Calculated properties

Compound, Space group, System, Theory, Result
ordered Cd0.375Hg0.25Zn0.375S, "P3m1, no. 156", "-1.5% [0001] uniaxial strain, lateral dimensions fixed", r2SCAN, directionally averaged hole effective mass (harmonic mean) 0.389 mₑ; E(ε) − E(0) 2.203 meV/atom; applied uniaxial stress (σ > 0 for tension) -1.816 GPa
MnO3Cl, "Cmc21, no. 36", -, HISS, calculated E_gap 3.72 eV
Pt3RuNi4, Pmm2, -, MACE-MPA-0 (machine-learned potential), enthalpy of formation 0.00 eV per atom
BaScAlO4, Imma, -, PBEsol, calculated smallest direct gap 3.009 eV